BFeIr, slab cut parallel to the (100) plane, ca. 8 Å thick, in the ordered crystal's own setting, outermost Fe sites occupied by Mn | PBEsol+DMFT | largest long-lived d-shell local moment in the paramagnetic state 3.891 μ_B | largest instantaneous d-shell moment m_inst 3.993 μ_B
CZn (P6_3/mmc, #194), Ga replacing Zn (Ga_Zn), with 6.25% gallium | OFR2 | density of states within about 0.4 eV of the Fermi energy 0.138 states/eV per atom
Hf2P2Pd (P6_3/mmc, #194) | MACE-MPA-0 (machine-learned potential) | average volume per atom 17 Å³ per atom
D022 tantalum trialuminide, Be replacing Al (Be_Al) (site 1 of 2), with 6.67% beryllium | vdW-DF3-opt2 | density of states within about 0.4 eV of the Fermi energy 0.222 states/eV per atom